Calculated properties

Co₇Ge₄ [P6̄m2] was studied in PBEsol, where its N(E) within ~0.4 eV of E_F equals 1.201 states/eV per atom, its spin polarisation near the Fermi level equals -26.40 % and its largest local magnetic moment (spin contribution) equals 1.007 μ_B.
Tungsten at the zirconium position (site 2 of 2) in ScZr₃Rh₁₂ [P4/mmm] (1/6 substitution) was studied in r2SCAN, where its N(E) within ~0.4 eV of E_F equals 0.803 states/eV per atom.
Cobalt at the iron position in V₅MoFe₂ [I4/mmm] (doped with 25% cobalt) was studied in PBEsol, where its N(E) within ~0.4 eV of E_F equals 0.897 states/eV per atom, its spin polarisation near the Fermi level equals 2.73 %, its total spin moment per cell equals 0.332 μ_B and its largest local magnetic moment (spin contribution) equals 0.280 μ_B.
Within HSE06, Y2Zn6Ge3 [P-62m] is found to have a N(E) within ~0.4 eV of E_F of 0.137 states/eV per atom.
Within PBEsol, a neutral Ca vacancy (11-fold site) in Ca4Ga2Al [R-3m] (28-atom cell) is found to have a N(E) within ~0.4 eV of E_F of 0.692 states/eV per atom.
Within r²SCAN+SOC, hafnium at the titanium position in TiMo₂ [I4/mmm] (1/9 substitution) is found to have a N(E) within ~0.4 eV of E_F of 0.850 states/eV per atom.
Cu2NiZnTe4 [I-42m] was studied in r2SCAN, where its N(E) within ~0.4 eV of E_F equals 0.683 states/eV per atom.
Within r²SCAN+rVV10, iron at the niobium position (5-fold site) in gamma-Nb₄N₃ [I4/mmm] (1/20 substitution) is found to have a N(E) within ~0.4 eV of E_F of 0.386 states/eV per atom, a spin polarisation near the Fermi level of -0.93 %, a total spin moment per cell of 3.422 μ_B and a largest local magnetic moment (spin contribution) of 3.185 μ_B.
Iridium at the nickel position in ZrNi₂Si₂ [I4/mmm] (1/10 substitution) was studied in LDA, where its N(E) within ~0.4 eV of E_F equals 0.576 states/eV per atom.
Within r2SCAN, MgTi2O4 [I41/amd] is found to have a N(E) within ~0.4 eV of E_F of 0.588 states/eV per atom.
Ag substituting for Mg in MgPt5P [P4/mmm] (1 in 4) was studied in LDA, where its N(E) within ~0.4 eV of E_F equals 0.517 states/eV per atom.
Neutral germanium on the silicon site (site 1 of 5) in ordered RuGe₀.₁₂₅Si₀.₈₇₅ [P4/mmm] (32 atoms/cell) was studied in PBEsol, where its N(E) within ~0.4 eV of E_F equals 0.172 states/eV per atom.